Calculated properties

Compound & Space group & System & Functional & Remark & Result \\
\hline
In2Sb2Se3Te3 & Imm2 & -2% strain applied along the [001] axis & r²SCAN & - & volume per atom 28 Å^3/atom \\
ScLaLuAlO6 & R3 & - & SevenNet-l3i5 (machine-learned potential) & - & lowest q = 0 optical phonon frequency ν_opt (minus sign if imaginary) 113.0 cm⁻¹ \\
Fe3RhCo2 & Pmma & +1.6% strain applied along the [001] axis & GGA-PBE & - & maximum first-shell bond length around cobalt 2.995 Å; mean transverse strain ε_trans -0.634 % \\
HfTiGe2 & Pmma & +0.75% (001) biaxial strain & LDA & - & DOS within ~0.2 eV of E_F 0.458 states/eV per atom; energy difference ΔE with respect to the unstrained lattice 1.673 meV atom⁻¹; average in-plane normal stress (+ tensile, − compressive) 1.922 GPa \\
MgIr2O4 & Fd-3m & +3% biaxial strain in the (001) plane & GGA-PBEsol & doubtful & electron band mass 0.52 m_e \\
CdZnSSe & P3m1 & - & MACE-MPA-0 (machine-learned potential) & - & formation energy per atom -0.7 eV atom⁻¹ \\
InGa2AlO6 & R3 & -1.5% uniaxial strain along [1-100] & SevenNet-0 (machine-learned potential) & - & energy difference ΔE with respect to the unstrained lattice 1.670 meV atom⁻¹; uniaxial stress (tension positive) -3.412 GPa \\
Sr4CoMoO8 & Cmmm & - & PBE+U & - & formation energy per atom -2.7 eV atom⁻¹ \\
YTaCu2Si4 & P4mm & - & optB88-vdW & - & DOS within ~0.2 eV of E_F 0.287 states/eV per atom \\
Ta2O5 & Cmmm & - & MACE-MPA-0 (machine-learned potential) & without LO-TO splitting & maximum zone-center phonon frequency (no LO-TO splitting) 808 cm⁻¹ \\
Zn2Ga3AlO8 & R-3m & +0.75% (0001) biaxial strain & HSE06@PBE & - & calculated bandgap 4.6 eV \\
Sc2GaN3 & P-3m1 & +1% biaxial strain in the (0001) plane & GGA-PBEsol & - & cell length a 3.155 Å; unit-cell edge length c 7.456 Å; crystal density 5.209 g/cc; avg. NN distance r_NN 2.195 Å; minimum distance from N to its nearest neighbors 2.169 Å; maximum first-shell bond length around nitrogen 2.235 Å \\